Computed values

r²SCAN+rVV10 gives the reaction H(g) + Cl* → HCl(g) (abstraction by a radical) at a surface Si atom on Cl-passivated Si(001)-(2×1) with one C atom immediately below the reaction site (surface cell area 2.36 nm²) (remark: not checked against measurements) an E$_{ads}$ before reaction (negative = bound) of -0.07 eV, a reaction energy ΔE, separated reactants → separated products of -0.37 eV, a reaction energy from separated reactants to adsorbed products, before desorption of -0.59 eV and an energy of desorption of the gaseous product of 0.22 eV.
HSE06-D3(BJ)//r²SCAN+rVV10 with a ωB97M-V cluster correction gives the reaction Ge-H* + Sn(NMe2)4 → Ge-Sn(NMe2)3* + HNMe2 (ligand exchange on a hydrogen-ended surface) on H-terminated Ge(100)-(2×1) with one H per dimer atom (surface cell area 1.28 nm²) (remark: not checked against measurements) an E$_{ads}$ before reaction (negative = bound) of -0.84 eV, a reaction energy ΔE, separated reactants → separated products of -1.47 eV, a reaction energy from separated reactants to adsorbed products, before desorption of -1.77 eV and an energy of desorption of the gaseous product of 0.30 eV.
ωB97M-V//r²SCAN+rVV10 with a CCSD(T) cluster correction gives the etch step (*Si)3SiH + NH3(g) → (*Si)2SiH(NH2) + *SiH (NH3 breaking the Si-Si back bond) on Si(111) terminated with one H per outermost Si atom (surface unit cell of 1.15 nm²) (remark: not checked against measurements) an E$_{ads}$ before reaction (negative = bound) of -0.12 eV and a reaction energy referenced to the separated reactants of 0.66 eV.
r²SCAN+rVV10 gives the etch step (*NH)(*O)2SiF + HCl(g) → (*O)2SiClF···*NH2 (HCl adding across the Si-N back bond; NH in place of one of the site's O neighbours) on α-cristobalite SiO2(101) with 4.9 single silanols per nm² (1.63 nm² cell) (remark: not checked against measurements) an E$_{ads}$ before reaction (negative = bound) of -0.36 eV, a reaction energy referenced to the separated reactants of 0.27 eV and a best-site reaction energy, ΔE$_{r}$, with the separated reactants as the zero of energy of 0.01 eV.
RPBE//r²SCAN+rVV10 predicts that the reaction MoCl5 → MoCl4* + Cl* (dissociative adsorption) on adsorbate-free W(110) (surface cell area 1.13 nm²) (remark: not checked against measurements) has an E$_{ads}$ before reaction (negative = bound) of -4.14 eV, an energy of reaction, from isolated reactants to product of -4.33 eV and an E(product, best site found) − E(separated reactants) of -4.77 eV.
rev-vdW-DF2//r²SCAN+rVV10 gives the reaction CH3(g) + H* → CH4(g) (abstraction by a radical) at a surface Ga atom on H-terminated GaN(0001) (H on 3 of every 4 surface atoms, 1.05 nm² slab cell) (remark: not checked against measurements) an E$_{ads}$ before reaction (negative = bound) of -0.92 eV, a reaction energy ΔE, separated reactants → separated products of -1.30 eV, a reaction energy from separated reactants to adsorbed products, before desorption of -1.55 eV and an energy of desorption of the gaseous product of 0.25 eV.
ωB97M-V//r²SCAN+rVV10 gives the reaction N-SiH(NMe2)2* + H → N-SiH(NMe2)(NMeCH2)* + H2 (hydrogen abstraction by a radical; following N-H* + SiH(NMe2)3 → N-SiH(NMe2)2* + HNMe2; the grafted Si is bonded to one NH of the surface) on NH$_{2}$/NH-terminated β-Si$_{3}$N$_{4}$(0001) (6.0 NH$_{2}$ nm⁻², 6.0 NH nm⁻²) (surface cell area 1.50 nm²) (remark: not checked against measurements) an E$_{ads}$ before reaction (negative = bound) of 0.17 eV, a reaction energy ΔE, separated reactants → separated products of -0.47 eV, a reaction energy from separated reactants to adsorbed products, before desorption of -0.51 eV and an energy of desorption of the gaseous product of 0.04 eV.
ωB97M-V//r²SCAN+rVV10 gives the reaction AsH3(g) + Cl* → AsH2* + HCl(g) (exchange with a surface group; the molecule's H atom bonds to the surface group's Cl atom, and the rest of the molecule stays on the surface) at a surface In atom on otherwise bare InP(001)-(2×4) with surface heterodimers (H on an adjacent P, 2.77 nm² surface cell) (remark: not checked against measurements) an E$_{ads}$ before reaction (negative = bound) of -0.52 eV, a reaction energy ΔE, separated reactants → separated products of 0.63 eV, a reaction energy from separated reactants to adsorbed products, before desorption of 0.36 eV and an energy of desorption of the gaseous product of 0.27 eV.
HSE06-D3(BJ)//r²SCAN+rVV10 predicts that the reaction O-H* + SiCl4 → O-SiCl3* + HCl (first ligand exchange) on hydroxylated α-Al2O3(0001), with 15.3 bridging OH per nm² (1.37 nm² cell) (remark: not checked against measurements) has an E$_{ads}$ before reaction (negative = bound) of -0.57 eV, a reaction energy ΔE, separated reactants → separated products of -0.52 eV and an energy of reaction from isolated reactants to isolated products, at the best site identified of -0.67 eV.
ωB97M-V//r²SCAN+rVV10 predicts that the ligand transfer F* + NbCl5 → Cl* + NbFCl4, which hands Cl to a top Hf atom (originally bonded to 5 F and 1 O) on non-crystalline HfO$_{2}$ with 6.7 F atoms per square nanometre (surface unit cell of 1.19 nm²) (remark: not checked against measurements; one patch of a glass that a learned potential made; the surface is metastable, as it has a lower form) has an E$_{ads}$ before reaction (negative = bound) of -1.66 eV and a reaction energy from the separated reactants to the adsorbed products, before desorption of -0.98 eV.
HSE06-D3(BJ)//r²SCAN+rVV10 predicts that the reaction PH3(g) → PH2* + H* (dissociative adsorption; PH2 goes to the Ge atom and H to the P atom) at the two atoms of one dimer (bare Ge and bare P) on clean Ge(001)-(2×1) (surface cell area 2.56 nm²) (remark: not checked against measurements; its electronic state is in doubt; the adsorbed state is at another site) has an E$_{ads}$ before reaction (negative = bound) of -1.22 eV.
RPBE//r²SCAN+rVV10 predicts that the etch step *AlCl + HCl(g) → *AlCl-Cl + H (on 1 N) (HCl splitting its H-Cl bond; once the site has reacted with 1 HCl) on bare AlN(10-10) (0.93 nm² cell) (remark: not checked against measurements) has an adsorption energy E$_{ads}$ before reaction (negative = exothermic) of -0.39 eV.
ωB97M-V//r²SCAN+rVV10 gives the reaction O-H* + Hf(NEtMe)4 → O-Hf(NEtMe)3* + HNEtMe (first ligand exchange) on hydroxylated monoclinic ZrO$_{2}$($\bar{1}$11) with 4.5×10¹⁴ cm⁻² bridging OH groups (surface cell area 1.33 nm²) (remark: not checked against measurements) an E$_{ads}$ before reaction (negative = bound) of -2.41 eV, a reaction energy ΔE, separated reactants → separated products of -2.56 eV, an energy of reaction from isolated reactants to isolated products, at the best site identified of -3.33 eV, a reaction energy from separated reactants to adsorbed products, before desorption of -3.16 eV and an energy of desorption of the gaseous product of 0.60 eV.
RPBE//r²SCAN+rVV10 predicts that the reaction MoO2Cl2 → MoO2Cl* + Cl* (dissociative adsorption) on adsorbate-free Cu(110) (surface cell area 1.08 nm²) (remark: not checked against measurements) has an E$_{ads}$ before reaction (negative = bound) of -0.29 eV and an energy of reaction, from isolated reactants to product of -0.50 eV.
HSE06-D3(BJ)//r²SCAN+rVV10 predicts that the ligand transfer F* + SiHCl(CH3)2 → H* + SiFCl(CH3)2, which hands H to a top Zn atom (originally bonded to 4 F and 1 O) on fluorinated wz-ZnO(10$\bar{1}$0), 11.9 F nm⁻² (surface unit cell of 1.34 nm²) (remark: not checked against measurements; the surface is metastable, as it has a lower form) has an E$_{ads}$ before reaction (negative = bound) of -0.61 eV and a reaction energy ΔE = E(separated products) − E(separated reactants), lowest-energy surface structure found of -0.37 eV.
rev-vdW-DF2//r²SCAN+rVV10 predicts that the etch step (*Ge)(*Si)GeCl2 + HCl(g) → (*Si)GeCl3 + *GeH (HCl breaking the Ge-Ge back bond; once the site has reacted with 1 Cl2) on Si0.5Ge0.5(100)-(2×1), with one Cl on each dimer atom (at the Ge that starts bonded to Cl at 2.18, Cl at 2.27, Si at 2.44 and Ge at 2.52 Å, whose 2.52 Å bond breaks, 1.22 nm² cell) (remark: not checked against measurements; includes the strain of a crowded layer; one random arrangement of the alloy) has an adsorption energy E$_{ads}$ before reaction (negative = exothermic) of -0.16 eV and a ΔE$_{rxn}$ from isolated reactants to product of -0.18 eV.
HSE06-D3(BJ)//r²SCAN+rVV10 predicts that the etch step CF4(g) → CF3 (on 1 O and 1 Ti) + F (on 1 Ti) (CF4 breaking its C-F bond) on bare rutile TiO2(110) (1.15 nm² cell) (remark: not checked against measurements; sensitive to the slab's thickness) has an E$_{ads}$ before reaction (negative = bound) of -0.30 eV and a reaction energy referenced to the separated reactants of -1.61 eV.
RPBE//r²SCAN+rVV10 gives the reaction AlMe3 → AlMe2* + Me* (dissociative adsorption) on Mo(110) with a 0.5 ML p(2×1) O overlayer in threefold hollow sites (surface cell area 1.12 nm²) (remark: not checked against measurements) an E$_{ads}$ before reaction (negative = bound) of 0.02 eV and an energy of reaction, from isolated reactants to product of -0.94 eV.
RPBE//r²SCAN+rVV10 predicts that the reaction BH3(g) → BH2* + H* (dissociative adsorption; BH2 goes to the As atom and H to the Si atom) at the two atoms of one dimer (bare Si and bare As) on clean Si(001)-(2×1) (surface cell area 2.36 nm²) (remark: not checked against measurements; the adsorbed state is at another site) has an E$_{ads}$ before reaction (negative = bound) of -1.68 eV.
HSE06-D3(BJ)//r²SCAN+rVV10 gives the ligand transfer F* + Si(CH3)4 → CH3* + SiF(CH3)3, which hands CH3 to the added Hf atom (originally bonded to 6 F) on HfF$_{4}$(100) with a single extra HfF$_{4}$ formula unit (surface unit cell of 1.52 nm²) (remark: not checked against measurements) an E$_{ads}$ before reaction (negative = bound) of -0.49 eV, an overall reaction energy, separated reactants to separated products of 0.71 eV, a reaction energy from the separated reactants to the adsorbed products, before desorption of -0.27 eV and a ΔE$_{des}$ of the gaseous product of 0.98 eV.
r²SCAN+rVV10 predicts that the reaction AlCl3 → AlCl2* + Cl* (dissociative adsorption) on adsorbate-free Ru(0001) (surface cell area 1.01 nm²) (remark: not checked against measurements) has an E$_{ads}$ before reaction (negative = bound) of -2.63 eV, an energy of reaction, from isolated reactants to product of -2.91 eV and an E(product, best site found) − E(separated reactants) of -2.97 eV.
rev-vdW-DF2//r²SCAN+rVV10 gives the etch step CH3Cl(g) → CH3 (on 1 Si) + Cl (on 1 Si) (CH3Cl breaking its C-Cl bond) on pristine CoSi$_{2}$(111) with its top three atomic layers stacked Si/Co/Si (surface unit cell of 1.10 nm²) (remark: not checked against measurements) an E$_{ads}$ before reaction (negative = bound) of -0.24 eV and a reaction energy referenced to the separated reactants of -1.73 eV.